- K5OsO6 in C2/m: r²SCAN hole mass (along b) 12 m_e, hole mass (at 12° from [101]) 13 m_e